Compound; Space group; Theory; net magnetic moment μ [μB per atom]
BaNi3V2O8(OH)2; R-3m, no. 166; r2SCAN+U; 0.0
Zr12In3Bi; Pmmm, no. 47; DFT-r2SCAN; 0.2
Sr2Fe4CP3; Amm2, no. 38; DFT-r2SCAN; 0.0
K6MnS4; P63mc; r2SCAN+rVV10; 0.0
Co2Rh3Pt3; Pmmm, no. 47; DFT-r2SCAN; 0.8
In2VCl5; Imm2, no. 44; r2SCAN+U+rVV10; 0.2
La4SnGeN; Cmcm, no. 63; DFT-r2SCAN; 0.1
InSn3I8; R-3m, no. 166; r2SCAN+rVV10; 0.0
Ti4CBi2; Pbam; DFT-r2SCAN; 0.1
Ti2CrCo; P4/mmm; DFT-r2SCAN; 0.2
Na3Sr2MoO6; C2/m, no. 12; r2SCAN+U; 0.0
Ti4Nb2In3; C2/m, no. 12; DFT-r2SCAN; 0.0